Within DFT-r2SCAN, HfO2 [Pca21] is found to have a slope of E$_g$(T) at 300 K from lattice expansion alone of -0.03 meV/K, a thermal-expansion term of the zero-point band-gap renormalisation of -13 meV and a thermal expansion (TE) correction to the static-lattice bandgap at 300 K of -18 meV.